Calculated properties

MnSrO₂ (No. 12) by r2SCAN+U → ΔEf -2.53 eV atom⁻¹
RbFeOF2 (Ima2) by r2SCAN+U → mean atomic volume 14.0 Å³/atom
Fe₂MnSe₄ (No. 121) by r2SCAN+rVV10 → mean atomic volume 23.5 Å³/atom
MgMn3Fe8O16 (P-4m2), transition: Curie by r2SCAN+U fit to orders, Monte Carlo → Curie point from a fit to magnetic orderings 474 K; vs observed: Mn0.75Mg0.25Fe2O4 (alloy, Fd-3m): Curie temperature 623 K (polycrystal)
CaEuBeO3 (C2/m) by HSE → Eg (HSE06) 2.28 eV
MoCrFe₂O₆ (No. 146) by r2SCAN+U → ΔEf -1.91 eV atom⁻¹
CrPSe₃ (No. 43) by GGA-PBE → ΔEf -0.31 eV atom⁻¹
Mg2TiO4 (P4122) by PBE0 → computed min. direct gap 6.08 eV, D_calc 3.57 g/cm^3; vs observed: density 3.52 g/cm³ (tetragonal)
Y4MgCu2Bi (I4/mcm), element: F by r²SCAN → magnitude of ΔV per incorporated F atom 5.0 Å^3
BaZnO₂ (barium zincate) (No. 152) by r²SCAN → magnetic moment per atom 0.00 μB/atom
VCuBr₃ (No. 63) by r2SCAN+U+rVV10 → ΔEf -0.74 eV atom⁻¹
LiMgCN₅ (No. 11) by r²SCAN → D_calc 2.16 g/cm^3, E_compound − E_competing phases 77 meV per atom, E_coh per atom 4.80 eV atom⁻¹
ZnPt₃La₂ (No. 194) by r²SCAN → ΔEf -1.04 eV atom⁻¹
TaSnS₂ (No. 194) by r2SCAN+rVV10 → ΔEf -0.97 eV atom⁻¹
LiBaNbO4 (P63) by GGA-PBE → mean atomic volume 17.7 Å³/atom
VCO₃ (No. 167) by r2SCAN+U → ΔEf -1.90 eV atom⁻¹